Computed values

| Compound | Symmetry | Case | Theory | Result |
|---|---|---|---|---|
| Ti₃Zr₂HfN₆ | Cm | - | r²SCAN | density of states within about 0.4 eV of the Fermi level 0.378 states/eV per atom |
| Nb₃Ti₇Si₆ | P6̄2m | substitutional tantalum on the titanium site (8-fold site), 7.14% Ta-doped | r²SCAN | density of states within about 0.4 eV of the Fermi level 0.782 states/eV per atom |
| MoW₂NbS₈ | Pmm2 | neutral sulfur vacancy defect (next to 1 Mo and 2 W), periodic cell with 24 atoms | rev-vdW-DF2 | density of states within about 0.4 eV of the Fermi level 0.284 states/eV per atom |
| Mg2BiSbN4 | I-4m2 | - | PBEsol | density of states within about 0.4 eV of the Fermi level 0.182 states/eV per atom |
| TiHfTe₄ | P3̄m1 | substitutional niobium on the hafnium site, substitution level 1/4 | r²SCAN+rVV10 | density of states within about 0.4 eV of the Fermi level 0.381 states/eV per atom |
| WGeSi | I4mm | neutral germanium vacancy defect, periodic cell with 27 atoms | PBE | density of states within about 0.4 eV of the Fermi level 0.333 states/eV per atom |
| Cr₃Ag₂Se₄S₂Te | P3 | - | r²SCAN | density of states within about 0.4 eV of the Fermi level 0.327 states/eV per atom; spin polarisation near the Fermi level -23.92 %; largest spin moment on one atom 1.554 μB |
| NiCoSi₄ | R3̄m | - | PBEsol | density of states within about 0.4 eV of the Fermi level 0.200 states/eV per atom |
| GaAlLu₂B₈ | Amm2 | neutral boron vacancy defect (site 1 of 5), periodic cell with 24 atoms | r²SCAN+SOC | density of states within about 0.4 eV of the Fermi level 0.175 states/eV per atom |
| Nb₂Ta₂AsP₃ | C2 | - | PBE | density of states within about 0.4 eV of the Fermi level 0.217 states/eV per atom |
| ruthenium metal | Cmcm | - | PBE | density of states within about 0.4 eV of the Fermi level 0.793 states/eV per atom |
| VNiTe₄ | P2₁/m | - | PBE | density of states within about 0.4 eV of the Fermi level 0.564 states/eV per atom |